Simulation summary

DFT-r2SCAN gives Moᵢ migration in Ta₂C in P-3m1 a Bader charge of Mo in the lowest-energy configuration of -1.17 e, a magnetic moment of Mo in the lowest-energy state of 0.0 μB, a relaxation volume in the lowest-energy state of 22.7 Å3, a shortest Mo–C interatomic distance in the most stable configuration of 2.41 angstrom and a shortest Mo–Ta interatomic distance in the most stable configuration of 2.42 angstrom.